HSE06 gives a Mg_Si center in alpha-quartz SiO₂ (charge -1, spin 1/2, about C1 symmetry, nucleus: Si with 4 O at 1.57 to 1.64 Å, 3.99 Å from the atom with the most spin) (remark: HSE06, which gave the structure, may spread the hole too far) an atomic spin population (Voronoi partitioning) of 0.000 electrons, an integrated s spin density inside the atomic PAW sphere of -0.001 electrons, a Np↑ − Np↓ in the atom's PAW sphere of -0.001 electrons and a d contribution to the site's PAW-sphere spin magnetisation of 0.002 electrons.
r2SCAN on HSE06 geometries gives vanadium at an interstitial site in Si (charge +1, spin 2, about D2d symmetry, nucleus: Si with 4 Si at 2.33 to 2.41 Å and 1 V at 2.48 Å, 2.48 Å from the atom with the most spin, mean of 4 alike) (remark: the ground state is unsure) an atomic spin population (Voronoi partitioning) of 0.093 electrons.
PBEsol on HSE06 geometries gives a vacancy of P in zinc-blende GaP [F-43m] (charge +2, spin 1/2, about C3v symmetry, nucleus: Ga with 3 P at 2.31 Å, with the most spin, mean of 3 alike) (remark: this charge is never the stable one) an atomic spin population (Voronoi partitioning) of 0.164 electrons.
HSE06 predicts that the B_Si–B_Si center in β-Si₃N₄ [P6₃/m, No. 176] (charge -1, spin 1/2, about Cs symmetry, nucleus: Si with 4 N at 1.73 to 1.76 Å, 3.28 Å from the atom with the most spin, mean of 4 alike) has an atomic spin population (Voronoi partitioning) of 0.000 electrons and a d contribution to the site's PAW-sphere spin magnetisation of 0.001 electrons.